With HSE06 hybrid DFT, we obtain for silicon-site magnesium (Mg_Si) in beta-Si3N4 (space group #176) (charge -1, spin 1/2, about Cs symmetry, nucleus: Si with 4 N at 1.72 to 1.74 Å, 1.74 Å from the atom with the most spin, mean of 2 alike) (remark: the isotropic part lacks core polarization) a ²⁹Si a_iso of 28.5 MHz and a b(²⁹Si) (A∥ = a + 2b) of 0.34 MHz.
Calculations on magnesium on a lattice site (Mg_Si) in Si (charge 0, spin 1, about C3v symmetry, nucleus: Si with 4 Si at 2.34 to 2.36 Å, 3.69 Å from the atom with the most spin, mean of 3 alike) with HSE06 hybrid DFT (remark: the isotropic part lacks core polarization) yield a ²⁹Si a_iso of -6.00 MHz and a b(²⁹Si) (A∥ = a + 2b) of -1.92 MHz.
Calculations on Cu on Si's site in 4H-SiC (space group P63mc) (4H polytype, charge 0, spin 3/2, on the hexagonal site of Si, about C3v symmetry, nucleus: Si with 4 C at 1.86 to 1.90 Å, 3.1 Å from the atom with the most spin, mean of 3 alike) with r²SCAN on HSE06 geometries (remark: the isotropic part lacks core polarization) yield a ²⁹Si a_iso of 3.90 MHz and a b(²⁹Si) (A∥ = a + 2b) of -0.58 MHz.
Calculations on a vacancy–phosphorus defect pair (Vac_Si–P_Si) in α-quartz SiO2 (space group #154) (charge 0, spin 1/2, about C1 symmetry, nucleus: Si with 4 O at 1.60 to 1.62 Å, 3.59 Å from the atom with the most spin) with r²SCAN on HSE06 geometries (remark: the isotropic part lacks core polarization) yield a ²⁹Si a_iso of -0.17 MHz and a b(²⁹Si) (A∥ = a + 2b) of -0.29 MHz.